Calculated properties

collision-limit rate theory on r2SCAN-D4//ωB97X-D3(BJ) predicts that the protonolysis reaction GaF3(g) + CH3CH2OH(g) → Ga(CH3CH2O)F2(g) + HF(g) (remark: the same calculation in ωB97M-V missed its lab check on rates; no saddle was found, and the real rate may be far lower; the pair may be trapped as a complex) has an upper bound on log10(k∞/cm³ molecule⁻¹ s⁻¹) at 100 °C of -12.0, an upper bound on log10(k∞/cm³ molecule⁻¹ s⁻¹) at 200 °C of -11.6, an upper bound on log10(k∞/cm³ molecule⁻¹ s⁻¹) at 300 °C of -11.3 and an upper bound on log10(k∞/cm³ molecule⁻¹ s⁻¹) at 400 °C of -11.1.